First-principles data

According to DFT (PBEsol), interstitial C in a stack of orthorhombic Hf0.5Zr0.5O2 between TiN(111) electrodes with 5.6 more O per nm² (1.4 Å from the electrode's outer plane at interface 1, 6.3×10¹³ per cm²) (remark: one site in one model; the defect moves or rebonds away from this site; the oxide holds a little charge at the Fermi level; only its sign was checked against measurements) has a shift of the electron barrier (positive if the effective work function rises) of 0.12 eV.
According to r²SCAN+rVV10, layered hexagonal GaN co-doped with 8.33 cat% Sr and 8.33 cat% Ti, held flat (stress-free, one quasi-random Ga40Sr4Ti4N48 cell) (remark: not checked against measurements) has a lattice constant a of 3.399 Å and a lattice constant c of 4.681 Å.
According to DFT (LDA), polar orthorhombic (space group No. 29) ZrO2 with Al on 6.25% of cation sites, compensating V_O on 1.56% and uncompensated V_O on 1.56% of O sites (stress-free, one quasi-random Zr30Al2O62 cell) (remark: not checked against measurements) has a mean static permittivity (at fixed strain) of 26.5, a mean optical permittivity of 5.71, a static permittivity along the long axis a (at fixed strain) of 21.5, a static permittivity along b (at fixed strain) of 27.3 and a static permittivity along the polar axis c (at fixed strain) of 30.8.
At the scalar-relativistic LDA level, a free pair of neutral fluorine and ruthenium atoms (lowest electronic state found, relative to the separate atoms) (remark: not checked against measurements) shows an interaction energy (0.5 Å apart) of 785.1 eV, an interaction energy (0.6 Å apart) of 421.5 eV, an interaction energy (0.7 Å apart) of 229.9 eV, an interaction energy (0.8 Å apart) of 130.0 eV, an interaction energy (0.9 Å apart) of 75.67 eV and an interaction energy (1 Å apart) of 43.97 eV.
According to DFT (r2SCAN), the Zr_Si defect in alpha-Si3N4 (on the 6c site with 4 N neighbours at a mean 1.74 Å) has a distance from the Zr atom to its nearest neighbour, N (charge 0) of 1.99 Å, a displacement of the Zr atom from the lattice site (charge 0) of 0.15 Å, a distance from the Zr atom to its nearest neighbour, N (charge -1) of 2.01 Å, a displacement of the Zr atom from the lattice site (charge -1) of 0.30 Å, a distance from the Zr atom to its nearest neighbour, N (charge -3) of 2.08 Å and a displacement of the Zr atom from the lattice site (charge -3) of 0.32 Å.
At the r²SCAN+rVV10 level, the reaction Si-N + HF → Si-F + H-N of one molecule with one Si-N bond in hydrogenated amorphous silicon nitride (SiN:H) with 20% H (modelled as Si44N62H26) (at one 1.8 Å bond picked as typical, with the attacked Si bonded to 4 N, and the leaving N to 3 Si at angles of 113° and 140° to the bond, with the molecule beside it, before it reacts) (remark: the glass is a bond-switching model) shows a Bader charge of the attacked Si of 3.08 e, a Bader charge of the leaving N of -2.30 e, a Bader charge of the molecule's F of -0.82 e and a Bader charge of the transferred H of 0.72 e.
At the HSE06 on r²SCAN+rVV10 geometries level, monoclinic (P21/c) HfO2 with La on 6.25% of the cation sites and Nb on 6.25% of the cation sites (stress-free, one quasi-random Hf28La2Nb2O64 cell) (remark: not checked against measurements) shows an energy relative to the polar Pca21 phase of -47.8 meV per formula unit.
According to DFT (r2SCAN), the Ni_Ga defect in zinc-blende GaAs (net spin 2 μB at charge -1 and 1 μB at charge -2) (remark: one charge would lose its carrier to a band; such energies were too low in their lab check) has a vertical emission energy if radiative (hole capture at charge -2) of 0.94 eV.
At the ωB97X-D3(BJ) level, gaseous TiCl(OH) (name: chloro(hydroxo)titanium) shows a Hirshfeld charge on the Ti atom of 0.51 e, a Hirshfeld charge on the Cl atom of -0.29 e, a Hirshfeld charge on the hydroxo ligand of -0.22 e, a Hirshfeld spin population on the Ti atom of 1.97, a Hirshfeld spin population on the Cl atom of 0.02 and a Hirshfeld spin population on the hydroxo ligand of 0.02.
According to r²SCAN ΔSCF on r²SCAN+rVV10 geometries, a Y atom (bonded to 15 C, and to O of the surface) of intact adsorbed YCp3 on SiO2(101) (α-cristobalite, single SiOH: 4.9 nm⁻²) (coverage 0.61 per nm²) (remark: not checked against measurements; less sure for a transition metal in a compound) has a core-level Y 3d5/2 binding-energy shift (relative to Y bonded to 15 C in gaseous YCp3) of -0.53 eV, an initial-state part of the Y 3d5/2 shift (relative to Y bonded to 15 C in gaseous YCp3) of 0.03 eV and a final-state (screening) part of the Y 3d5/2 shift (relative to Y bonded to 15 C in gaseous YCp3) of -0.56 eV.
According to DFT (r2SCAN), cubic C (Fd-3m) (in biaxial tension in (100), equal strains in the plane, free along its normal) has a distance between the C-C neighbours that the load stretches most (at 10% biaxial strain) of 1.636 Å, a distance between the C-C neighbours that the load stretches most (at 12% biaxial strain) of 1.655 Å, a distance between the C-C neighbours that the load stretches most (at 14% biaxial strain) of 1.675 Å, a distance between the C-C neighbours that the load stretches most (at 16% biaxial strain) of 1.695 Å, a distance between the C-C neighbours that the load stretches most (at 18% biaxial strain) of 1.715 Å and a distance between the C-C neighbours that the load stretches most (at 20% biaxial strain) of 1.735 Å.
At the DFT (r2SCAN) level, an O atom (bonded to 2 In and 1 Ga; 2.67 Å from the defect) at an O vacancy holding two H (charge +2; as one H on metal and a hydroxyl; the missing O was bonded to 3 In and 1 Ga; nearest metals Ga at 1.8 Å, In at 2.3 Å, In at 2.3 Å, In at 2.3 Å and In at 3.5 Å) in amorphous 5:1:3 indium-gallium-zinc oxide (remark: not checked against measurements; a learned potential made the glass; without the cell's charged background, about 0.2 eV higher per unit of positive charge; with the core hole its sign may differ) shows an initial-state O 1s binding-energy shift (relative to its element's mean in the defect-free film) of 0.50 eV and an initial-state O 1s binding-energy shift (relative to the same atom without the defect) of 0.55 eV.
At the r²SCAN+rVV10 level, Bi ad-cluster of 2 atoms on Ru(0001) (lowest flat-lying form) shows a shortest Bi-Bi distance within the cluster of 3.43 Å, a shortest distance to a surface Ru atom of 2.72 Å, a net Bader charge on the cluster of 0.44 e, a net Hirshfeld spin moment on the cluster of 0.0 μB and an adhesion energy against the free cluster frozen in this shape (positive if bound) of 7.51 eV.
According to PBE0-D3(BJ)//ωB97X-D3(BJ), gaseous IrH(PF3)2 (name: hydridobis(trifluorophosphine)iridium) (remark: not checked against measurements) has a vertical ionization energy of 8.96 eV, an adiabatic ionization energy of 7.94 eV, a vertical electron affinity of 1.45 eV, an adiabatic electron affinity of 2.12 eV and an anion vertical detachment energy of 2.72 eV.
According to DFT (PBEsol), polar orthorhombic (Pca21) HfO2 with Al on 6.25% of the cation sites and compensating vacancies on 1.56% of the O sites ((111) film at +1% biaxial strain, one quasi-random Hf30Al2O63 cell, lowest unconstrained path found for polarization reversal in 32 formula units) (remark: not checked against measurements) has a switching barrier of 42.0 meV per formula unit.
According to transition-state theory on rev-vdW-DF2//r²SCAN+rVV10, the reaction C4H12NSi* + H2O → C4H13NOSi + H* at a full inhibitor layer of bis(dimethylamino)dimethylsilane (bound by SiMe2(NMe2)2 + H* → SiC4H12N* + C2H7N; 1.4 per nm²) on model native oxide of Cu: Cu2O(100), bridging OH coverage 5.6 per nm² (1.43 nm² cell, gas at 10 Pa) (remark: r2SCAN+rVV10 missed its lab check on layers' densities and losses; with estimated vibrations) has a log10 of the rate constant of the reaction from the adsorbed state in s⁻¹ (250 °C) of -3.7.